Simulation summary

HSE06 on r²SCAN+rVV10 geometries run on polar o-phase (Pca21) ZrO2 (001) film with 6 layers of metal ions and vacuum on both sides, polar axis c, at +1.5% biaxial strain, with 1 × (OH⁻ added on the positive face and H⁺ added on the negative face) per 27 Å² cell (remark: this method missed its lab check; sensitive to the arrangement of H; the k-mesh can miss a band edge) finished: IE from the bulk valence band edge (P⁺ face) = 7.53 eV, ionisation energy I from bulk E_v at the surface with negative bound charge = 7.27 eV
one-shot HSE06 on r²SCAN+rVV10 orbitals and geometries run on a free-standing (101) film of 5 cation layers cut from non-polar orthorhombic (Pbcn) HfO2, indexed on a 4.9 × 5.7 × 5.2 Å cell, bare (remark: not checked against measurements; the k-mesh can miss a band edge) finished: average ionization potential of the two surfaces = 7.10 eV, mean electron affinity of the two faces = 1.81 eV, calculated E_gap (counting any surface states) = 5.29 eV
one-shot HSE06 on r²SCAN+rVV10 orbitals and geometries run on polar o-phase (Pca21) Hf0.5Zr0.5O2 (001) film with 6 layers of metal ions and vacuum on both sides, polar axis c, Hf and Zr in alternate planes, 1×2 cell, with 2 × (OH⁻ added on the positive face and H⁺ added on the negative face), doped with 1 Si for Hf per 53 Å² cell, dopants in the middle layers (remark: not checked against measurements; the doped film is only metastable; sensitive to the arrangement of H; the k-mesh can miss a band edge) finished: ionization energy at the positive polar face = 7.77 eV, ionisation energy at the polarisation's negative face = 5.70 eV, EA (positive polar face) = 3.45 eV, electron affinity E_vac − E_C on the side with negative bound polarization charge = 1.38 eV, calculated E_gap (counting any surface states) = 4.32 eV
r²SCAN+rVV10 run on polar o-phase (Pca21) ZrO2 (001) film with 6 layers of metal ions and vacuum on both sides, polar axis c, 1×2 cell, with 2 × (OH⁻ added on the positive face and H⁺ added on the negative face), doped with 1 Al for Zr and 1 interstitial H per 53 Å² cell, dopants in the outermost cation layer at the polarization's positive face (remark: not checked against measurements; sensitive to the arrangement of H; the k-mesh can miss a band edge) finished: ionization energy at the positive polar face = 6.57 eV, ionisation energy at the polarisation's negative face = 5.92 eV, EA (positive polar face) = 2.34 eV, electron affinity E_vac − E_C on the side with negative bound polarization charge = 1.69 eV, calculated E_gap (counting any surface states) = 4.23 eV
r²SCAN+rVV10 run on isolated slab with 4 metal-atom layers built from bulk P42/nmc Hf0.5Zr0.5O2 in the (100) orientation, indexed on a 3.6 × 3.6 × 5.2 Å cell, Hf and Zr in alternate planes, bare (remark: not checked against measurements; the film left that phase as it relaxed, and what it became depends on the search; the k-mesh can miss a band edge) finished: average ionization potential of the two surfaces = 6.10 eV, mean electron affinity of the two faces = 2.07 eV, calculated E_gap (counting any surface states) = 4.03 eV
r²SCAN+rVV10 run on (110)-cut slab of alpha-PbO2-type GeO2 (Pbcn) with 4 cationic layers and vacuum on both sides, indexed on a 4.3 × 5.3 × 4.8 Å cell, bare (remark: not checked against measurements; the k-mesh can miss a band edge) finished: average ionization potential of the two surfaces = 7.96 eV, mean electron affinity of the two faces = 5.55 eV, calculated E_gap (counting any surface states) = 2.41 eV
r²SCAN+rVV10 run on a free-standing (001) film of 2 cation layers cut from anatase (I41/amd) TiO2, bare (remark: the same calculation in HSE06 missed its lab check; the k-mesh can miss a band edge) finished: IP (bulk VBM, average of both sides) = 6.65 eV
one-shot HSE06 on r²SCAN+rVV10 orbitals and geometries run on unsupported (0001) slab of corundum-type α-Ga2O3 (space group R-3c) containing 4 cation layers, indexed on a 5.0 × 5.0 × 13.4 Å cell, bare (remark: this method missed its lab check; the k-mesh can miss a band edge) finished: IP (bulk VBM, average of both sides) = 7.89 eV
one-shot HSE06 on r²SCAN+rVV10 orbitals and geometries run on polar o-phase (Pca21) HfO2 (001) film with 6 layers of metal ions and vacuum on both sides, polar axis c, 1×2 cell, with 2 × (OH⁻ added on the positive face and H⁺ added on the negative face), doped with 1 Nb for Hf and 1 N for O per 52 Å² cell, dopants in the middle layers (remark: not checked against measurements; sensitive to the arrangement of H; the k-mesh can miss a band edge) finished: ionization energy at the positive polar face = 7.03 eV, ionisation energy at the polarisation's negative face = 5.81 eV, EA (positive polar face) = 2.55 eV, electron affinity E_vac − E_C on the side with negative bound polarization charge = 1.32 eV, calculated E_gap (counting any surface states) = 4.49 eV
r²SCAN+rVV10 run on isolated slab with 6 metal-atom layers built from bulk P42/nmc HfO2 in the (101) orientation, indexed on a 3.6 × 3.6 × 5.2 Å cell, bare, doped with 1 La for Hf and 1 interstitial H per 45 Å² cell, dopants in the outermost cation layer (remark: not checked against measurements; the doped film is only metastable; the k-mesh can miss a band edge) finished: ionization potential (IP) at the face nearest the dopants = 5.86 eV, ionization energy at the surface far from the dopants = 7.16 eV, electron affinity of the surface near the dopants = 1.19 eV, electron affinity E_ea of the film face away from the dopants = 2.48 eV, calculated E_gap (counting any surface states) = 4.68 eV
HSE06 on r²SCAN+rVV10 geometries run on free-standing (01-11) film of 6 cation layers cut from hexagonal (P-3m1) La2O3, indexed on a 3.9 × 3.9 × 6.1 Å cell, in-plane lattice relaxed, with areas as cut, bare (remark: this method missed its lab check; the k-mesh can miss a band edge) finished: IP (bulk VBM, average of both sides) = 5.95 eV
r²SCAN+rVV10 run on polar o-phase (Pca21) Hf0.5Zr0.5O2 (100) film with 6 layers of metal ions and vacuum on both sides, polar axis c, Hf and Zr in alternate planes, 1×2 cell, bare, doped with 1 Ti for Hf per 51 Å² cell, dopants in the middle layers (remark: not checked against measurements; the doped film is only metastable; the k-mesh can miss a band edge) finished: ionisation energy (face with the higher vacuum level before doping) = 7.59 eV, ionisation energy (face with the lower vacuum level before doping) = 7.41 eV, electron affinity (face with the higher vacuum level before doping) = 4.41 eV, electron affinity (face with the lower vacuum level before doping) = 4.23 eV, calculated E_gap (counting any surface states) = 3.18 eV
r²SCAN+rVV10 run on a free-standing (100) film of 8 cation layers cut from α-PbO2-type (Pbcn) SnO2, indexed on a 4.7 × 5.7 × 5.2 Å cell, bare (remark: the same calculation in HSE06 missed its lab check; the k-mesh can miss a band edge) finished: IP (bulk VBM, average of both sides) = 8.90 eV
one-shot HSE06 on r²SCAN+rVV10 orbitals and geometries run on unsupported (0001) slab of corundum-type α-Al2O3 (space group R-3c) containing 8 cation layers, indexed on a 4.8 × 4.8 × 13.0 Å cell, with 1 H2O taken up on each face per 20 Å² cell (remark: not checked against measurements; sensitive to the arrangement of H; the k-mesh can miss a band edge) finished: average ionization potential of the two surfaces = 8.41 eV, mean electron affinity of the two faces = 1.52 eV, calculated E_gap (counting any surface states) = 6.90 eV